| crystal | symmetry | system | method | remark | result |
|---|---|---|---|---|---|
| PoSn | F-43m | (110) facet, 10.2 Å film | DFT-HSE06 | doubtful: it includes the strain energy of another functional's geometry | surface formation energy 0.0 J m⁻² |
| Cs2I6Th | P-3m1 | (0001) facet, 6.8 Å film | HISS | - | theoretical direct gap Eg,dir 4.570 eV |
| Ni4Zn | I4/m | - | DFT (LDA) | - | total magnetic moment per atom 0.2 μB per atom |
| MgScZr2 | Pmm2 | (110) facet, 5.1 Å film | DFT (LDA) | doubtful: it includes the strain energy of another functional's geometry | surface formation energy 1.3 J m⁻² |
| Fe4Ni7Pt3 | P4/mmm | - | DFT-r2SCAN | - | DOS within ~0.4 eV of EF 0.861 states/eV per atom; spin polarisation near the Fermi level -58.71 %; maximum site-projected spin moment 2.976 μB |
| antiferrodistortive O3SrTi | - | O-site N (6-fold site), 4.17% N | DFT-r2SCAN | - | unit-cell edge length a 5.532 Å; lattice constant c 7.871 Å; mean dopant-site bond length (CN = 2) 1.961 Å; change in cell volume per atom 0.567 % |
| Ag2AuPt | R-3m | (11-20) facet, 8.4 Å film | r²SCAN+rVV10 | doubtful | DOS within ~0.2 eV of EF 0.580 states/eV per atom |
| H4KNa3S4 | P1 | - | DFT-HSE06 | - | theoretical band gap 4.2 eV |
| D022 Pd3Ta | - | Pd-site Re (site 1 of 2), 1 in 27 | DFT-HSE06 | - | substitutional energy 1.8 eV |
| M-O4TaTb | - | (010) facet, 10.9 Å film | DFT-HSE06 | - | total magnetic moment per atom 1.0 μB per atom |
| MoS2Se2W | Pmc21 | nanosheet, 1 layer | vdW-DF3-opt2 | - | electron band mass 0.42 m_e |
| anti-CdI2-type CTa2 | - | Ta-site Ir, 16.7% Ir | N12 | - | DOS within ~0.4 eV of EF 0.444 states/eV per atom |